Calculated properties

DFT-HSE06 run on Cu2FeBr4 [I-42m] finished: magnetic moment = 0.00 μB/atom
DFT-r2SCAN run on EuMg2Au [Cmcm] finished: magnetic moment = 1.81 μB/atom
TPSS run on layered perovskite Sr2VO4 finished: magnetic moment = 0.13 μB/atom
rSCAN run on Hf5FeS6 [P-31m] (remark: not the ground state) finished: magnetic moment = 0.35 μB/atom
optB86b-vdW run on VS2 (vanadium disulfide) [R-3m], in the unit cell of NbS2 finished: magnetic moment = 0.29 μB/atom
DFT-PBEsol run on SmOsGe3 [I4mm] finished: magnetic moment = 1.12 μB/atom
DFT-PBEsol run on Sc2RuCo3 [R-3m] (remark: doubtful: two programs disagree under PBEsol) finished: magnetic moment = 0.27 μB/atom
PBEsol+SOC run on Cu2MnSiSe4 [I-42m], (001) in-plane biaxial strain of +1.6% finished: magnetic moment = 0.62 μB/atom
OFR2 run on Ti3RuCu4 [P4/mmm] finished: magnetic moment = 0.03 μB/atom
DFT (LDA) run on Rb2MoF4Br2 [I4/mmm] finished: magnetic moment = 0.22 μB/atom
DFT-HSE06 run on NbVF6 [I4/mmm], uniaxial [110] strain of +0.5% finished: magnetic moment = 0.00 μB/atom
DFT-r2SCAN run on AcCuTeO6 [P312], [11-20]–[0001] shear strain: +2.4% finished: magnetic moment = 0.22 μB/atom
r2SCAN+D4 run on Cu2SiO4 [I-42d], +0.8% biaxial strain in the (001) plane finished: magnetic moment = 0.29 μB/atom
HISS run on MnGa4 [Im-3m], (001) plane strained biaxially by +2%, remaining dimensions unchanged finished: magnetic moment = 0.00 μB/atom
DFT-HSE06 run on Mn2FePb [F-43m] (remark: not the ground state) finished: magnetic moment = 2.95 μB/atom
rVV10+SOC run on MnFe2Pt3 [P2/m], in the unit cell of MnFe2Ni3 (remark: doubtful) finished: magnetic moment = 0.30 μB/atom